compound & space group & system & theory & remark & result \\
\hline
Ni3C & R-3c & r2SCAN structure & LAK & - & product ρλ of resistivity and mean free path (constant mean free path, along a) 12.2 ×10⁻¹⁶ Ω m²; product ρλ of resistivity and mean free path (constant mean free path, along c) 8.96 ×10⁻¹⁶ Ω m²; product ρλ of resistivity and mean free path (constant mean free path, from the conductivity's mean over directions) 10.9 ×10⁻¹⁶ Ω m² \\
orthorhombic Li₇Sn₂ & Cmmm & r2SCAN cell and atomic positions, with b > a > c & r²SCAN+SOC & - & product ρλ of resistivity and mean free path (constant mean free path, along a) 54.2 ×10⁻¹⁶ Ω m²; product ρλ of resistivity and mean free path (constant mean free path, along b) 130 ×10⁻¹⁶ Ω m²; product ρλ of resistivity and mean free path (constant mean free path, along c) 28.4 ×10⁻¹⁶ Ω m²; product ρλ of resistivity and mean free path (constant mean free path, from the conductivity's mean over directions) 48.9 ×10⁻¹⁶ Ω m² \\
WP2 & C2/m & r2SCAN structure, axes b < c < a & PBEsol & - & product ρλ of resistivity and mean free path (constant mean free path, from the conductivity's mean over directions) 25.9 ×10⁻¹⁶ Ω m² \\
orthorhombic La₂Ni₃ & Cmce & crystal structure from r2SCAN, cell edges a, c, b in order of increasing length & LAK & - & product ρλ of resistivity and mean free path (constant mean free path, along a) 15.8 ×10⁻¹⁶ Ω m²; product ρλ of resistivity and mean free path (constant mean free path, along b) 18.3 ×10⁻¹⁶ Ω m²; product ρλ of resistivity and mean free path (constant mean free path, along c) 15.8 ×10⁻¹⁶ Ω m²; product ρλ of resistivity and mean free path (constant mean free path, from the conductivity's mean over directions) 16.5 ×10⁻¹⁶ Ω m² \\
hexagonal ScPdGe & P6̄2m & geometry optimized at the r²SCAN level & PBEsol & - & product ρλ of resistivity and mean free path (constant mean free path, along a) 18.5 ×10⁻¹⁶ Ω m²; product ρλ of resistivity and mean free path (constant mean free path, along c) 10.4 ×10⁻¹⁶ Ω m²; product ρλ of resistivity and mean free path (constant mean free path, from the conductivity's mean over directions) 14.6 ×10⁻¹⁶ Ω m² \\
fcc Li & - & geometry optimized at the r²SCAN level & LAK & - & product ρλ of resistivity and mean free path (constant mean free path) 9.65 ×10⁻¹⁶ Ω m² \\
orthorhombic LuRuGe & Pnma & geometry optimized at the r²SCAN level, axis convention b < a < c & HSE06 & - & product ρλ of resistivity and mean free path (constant mean free path, along a) 30.1 ×10⁻¹⁶ Ω m²; product ρλ of resistivity and mean free path (constant mean free path, along b) 10.1 ×10⁻¹⁶ Ω m²; product ρλ of resistivity and mean free path (constant mean free path, along c) 15.4 ×10⁻¹⁶ Ω m²; product ρλ of resistivity and mean free path (constant mean free path, from the conductivity's mean over directions) 15.2 ×10⁻¹⁶ Ω m² \\
orthorhombic PdSn & - & geometry optimized at the r²SCAN level, axis convention b < a < c & r²SCAN+SOC & - & product ρλ of resistivity and mean free path (constant mean free path, along a) 15.3 ×10⁻¹⁶ Ω m²; product ρλ of resistivity and mean free path (constant mean free path, along b) 15.8 ×10⁻¹⁶ Ω m²; product ρλ of resistivity and mean free path (constant mean free path, along c) 20.7 ×10⁻¹⁶ Ω m²; product ρλ of resistivity and mean free path (constant mean free path, from the conductivity's mean over directions) 17.0 ×10⁻¹⁶ Ω m² \\
orthorhombic I & Immm & crystal structure from r²SCAN, cell edges a, b, c in order of increasing length & LAK & without dispersion, so weakly bound layers or chains may lie too far apart; the lattice has imaginary phonons at 295 K in one or more functionals & product ρλ of resistivity and mean free path (constant mean free path, along a) 7.69 ×10⁻¹⁶ Ω m²; product ρλ of resistivity and mean free path (constant mean free path, along b) 20.7 ×10⁻¹⁶ Ω m²; product ρλ of resistivity and mean free path (constant mean free path, along c) 2770 ×10⁻¹⁶ Ω m²; product ρλ of resistivity and mean free path (constant mean free path, from the conductivity's mean over directions) 16.8 ×10⁻¹⁶ Ω m² \\
orthorhombic TaPtTe₅ & Cmcm & crystal structure from r²SCAN, cell edges a, b, c in order of increasing length & HSE06 & without dispersion, so weakly bound layers or chains may lie too far apart & product ρλ of resistivity and mean free path (constant mean free path, along a) 23.0 ×10⁻¹⁶ Ω m²; product ρλ of resistivity and mean free path (constant mean free path, along b) 571 ×10⁻¹⁶ Ω m²; product ρλ of resistivity and mean free path (constant mean free path, along c) 40.6 ×10⁻¹⁶ Ω m²; product ρλ of resistivity and mean free path (constant mean free path, from the conductivity's mean over directions) 42.9 ×10⁻¹⁶ Ω m² \\
Ni3InN & Pm-3m & r2SCAN structure & HSE06 & - & product ρλ of resistivity and mean free path (constant mean free path) 20.6 ×10⁻¹⁶ Ω m² \\
tetragonal Ca₇Ni₄Sn₁₃ & P4/m & geometry optimized at the r²SCAN level & r²SCAN+SOC & - & product ρλ of resistivity and mean free path (constant mean free path, along a) 52.4 ×10⁻¹⁶ Ω m²; product ρλ of resistivity and mean free path (constant mean free path, along c) 16.5 ×10⁻¹⁶ Ω m²; product ρλ of resistivity and mean free path (constant mean free path, from the conductivity's mean over directions) 30.4 ×10⁻¹⁶ Ω m² \\
tetragonal Li₄RhH₄ & I4/m & geometry optimized at the r²SCAN level & r²SCAN+SOC & - & product ρλ of resistivity and mean free path (constant mean free path, along a) 25.2 ×10⁻¹⁶ Ω m²; product ρλ of resistivity and mean free path (constant mean free path, along c) 14.9 ×10⁻¹⁶ Ω m²; product ρλ of resistivity and mean free path (constant mean free path, from the conductivity's mean over directions) 20.5 ×10⁻¹⁶ Ω m² \\
MgPt5As & P4/mmm & r2SCAN structure & LAK & - & product ρλ of resistivity and mean free path (constant mean free path, along a) 16.0 ×10⁻¹⁶ Ω m²; product ρλ of resistivity and mean free path (constant mean free path, along c) 18.0 ×10⁻¹⁶ Ω m²; product ρλ of resistivity and mean free path (constant mean free path, from the conductivity's mean over directions) 16.6 ×10⁻¹⁶ Ω m² \\
monoclinic Pd₇Se₂ & P2₁/c & geometry optimized at the r²SCAN level, axis convention b < a < c & HSE06 & - & product ρλ of resistivity and mean free path (constant mean free path, from the conductivity's mean over directions) 25.5 ×10⁻¹⁶ Ω m² \\
tetragonal YRu₄Sn₆ & I4̄2m & geometry optimized at the r²SCAN level & HSE06 & - & product ρλ of resistivity and mean free path (constant mean free path, along a) 42.2 ×10⁻¹⁶ Ω m²; product ρλ of resistivity and mean free path (constant mean free path, along c) 37.9 ×10⁻¹⁶ Ω m²; product ρλ of resistivity and mean free path (constant mean free path, from the conductivity's mean over directions) 40.7 ×10⁻¹⁶ Ω m² \\
L12 Mg3In & Pm-3m & - & r²SCAN+SOC & not checked against measurements & product ρλ of resistivity and mean free path (constant mean free path) 9.83 ×10⁻¹⁶ Ω m² \\
tetragonal Ba₃Ir₄Ge₁₆ & I4/mmm & geometry optimized at the r²SCAN level & PBEsol & - & product ρλ of resistivity and mean free path (constant mean free path, along a) 21.0 ×10⁻¹⁶ Ω m²; product ρλ of resistivity and mean free path (constant mean free path, along c) 32.7 ×10⁻¹⁶ Ω m²; product ρλ of resistivity and mean free path (constant mean free path, from the conductivity's mean over directions) 23.9 ×10⁻¹⁶ Ω m² \\
NiBe & Pm-3m & - & PBEsol & not checked against measurements; the lattice has imaginary phonons at 295 K in one or more functionals & product ρλ of resistivity and mean free path (constant mean free path) 7.16 ×10⁻¹⁶ Ω m² \\
hexagonal Bi₂Ta₃S₆ & P6₃/mcm & geometry optimized at the r²SCAN level & r2SCAN & - & product ρλ of resistivity and mean free path (constant mean free path, along a) 30.8 ×10⁻¹⁶ Ω m²; product ρλ of resistivity and mean free path (constant mean free path, along c) 50.6 ×10⁻¹⁶ Ω m²; product ρλ of resistivity and mean free path (constant mean free path, from the conductivity's mean over directions) 35.5 ×10⁻¹⁶ Ω m² \\
γ′-Cu₃Al & - & axes labelled so that a is shorter than b & HSE06 & not checked against measurements & product ρλ of resistivity and mean free path (constant mean free path, along a) 6.73 ×10⁻¹⁶ Ω m²; product ρλ of resistivity and mean free path (constant mean free path, along b) 8.49 ×10⁻¹⁶ Ω m²; product ρλ of resistivity and mean free path (constant mean free path, along c) 7.93 ×10⁻¹⁶ Ω m²; product ρλ of resistivity and mean free path (constant mean free path, averaged over directions) 7.64 ×10⁻¹⁶ Ω m² \\
cubic Ca₃Ir₄Si₄ & I4̄3m & geometry optimized at the r²SCAN level & r2SCAN & - & product ρλ of resistivity and mean free path (constant mean free path) 33.3 ×10⁻¹⁶ Ω m² \\
orthorhombic LiCa₂Si₃ & Pnnm & r2SCAN cell and atomic positions, with b > a > c & HSE06 & - & product ρλ of resistivity and mean free path (constant mean free path, along a) 70.1 ×10⁻¹⁶ Ω m²; product ρλ of resistivity and mean free path (constant mean free path, along b) 738 ×10⁻¹⁶ Ω m²; product ρλ of resistivity and mean free path (constant mean free path, along c) 18.4 ×10⁻¹⁶ Ω m²; product ρλ of resistivity and mean free path (constant mean free path, from the conductivity's mean over directions) 42.9 ×10⁻¹⁶ Ω m² \\
Cr3Si-type V₃As & - & geometry optimized at the r²SCAN level & LAK & - & product ρλ of resistivity and mean free path (constant mean free path) 25.3 ×10⁻¹⁶ Ω m² \\
Lu4Ni13C4 & Cmmm & r2SCAN structure, axes c < a < b & r2SCAN & - & product ρλ of resistivity and mean free path (constant mean free path, along a) 25.0 ×10⁻¹⁶ Ω m²; product ρλ of resistivity and mean free path (constant mean free path, along b) 22.5 ×10⁻¹⁶ Ω m²; product ρλ of resistivity and mean free path (constant mean free path, along c) 27.8 ×10⁻¹⁶ Ω m²; product ρλ of resistivity and mean free path (constant mean free path, from the conductivity's mean over directions) 24.9 ×10⁻¹⁶ Ω m² \\
monoclinic Ca₆Cu₂Sn₇ & C2/m & structure optimized with r2SCAN, axes chosen so that a > c > b & LAK & - & product ρλ of resistivity and mean free path (constant mean free path, from the conductivity's mean over directions) 29.8 ×10⁻¹⁶ Ω m² \\
orthorhombic LiCaGe₂ & Pnma & geometry optimized at the r²SCAN level, axis convention b < a < c & HSE06 & - & product ρλ of resistivity and mean free path (constant mean free path, along a) 37.8 ×10⁻¹⁶ Ω m²; product ρλ of resistivity and mean free path (constant mean free path, along b) 17.9 ×10⁻¹⁶ Ω m²; product ρλ of resistivity and mean free path (constant mean free path, along c) 50.9 ×10⁻¹⁶ Ω m²; product ρλ of resistivity and mean free path (constant mean free path, from the conductivity's mean over directions) 29.4 ×10⁻¹⁶ Ω m² \\
rhombohedral TlMo₆S₈ & R3̄ & geometry optimized at the r²SCAN level & r²SCAN+SOC & - & product ρλ of resistivity and mean free path (constant mean free path, along a) 41.7 ×10⁻¹⁶ Ω m²; product ρλ of resistivity and mean free path (constant mean free path, along c) 43.8 ×10⁻¹⁶ Ω m²; product ρλ of resistivity and mean free path (constant mean free path, from the conductivity's mean over directions) 42.4 ×10⁻¹⁶ Ω m² \\
Sr3Al2Ge2 & Immm & r2SCAN structure, axes a < b < c & r²SCAN+SOC & - & product ρλ of resistivity and mean free path (constant mean free path, along a) 25.3 ×10⁻¹⁶ Ω m²; product ρλ of resistivity and mean free path (constant mean free path, along b) 38.4 ×10⁻¹⁶ Ω m²; product ρλ of resistivity and mean free path (constant mean free path, along c) 465 ×10⁻¹⁶ Ω m²; product ρλ of resistivity and mean free path (constant mean free path, from the conductivity's mean over directions) 44.3 ×10⁻¹⁶ Ω m² \\
cubic MgAg₂Cd & Fm3̄m & - & RPBE & not checked against measurements & product ρλ of resistivity and mean free path (constant mean free path) 9.72 ×10⁻¹⁶ Ω m² \\
La2C2Cl & C2/c & r2SCAN structure, axes b < c < a & PBEsol & - & product ρλ of resistivity and mean free path (constant mean free path, from the conductivity's mean over directions) 35.6 ×10⁻¹⁶ Ω m² \\
rhombohedral LuAu₃Al₇ & R3̄c & geometry optimized at the r²SCAN level & r²SCAN+SOC & - & product ρλ of resistivity and mean free path (constant mean free path, along a) 24.0 ×10⁻¹⁶ Ω m²; product ρλ of resistivity and mean free path (constant mean free path, along c) 58.7 ×10⁻¹⁶ Ω m²; product ρλ of resistivity and mean free path (constant mean free path, from the conductivity's mean over directions) 29.9 ×10⁻¹⁶ Ω m² \\